We ran PBEsol on Cd4HgS2Te2Se in Cm and found that its energy relative to the composition-weighted average of Cd4HgS2Se3 and Cd4HgS2Te3 in their Cm forms is -0.246 meV atom⁻¹.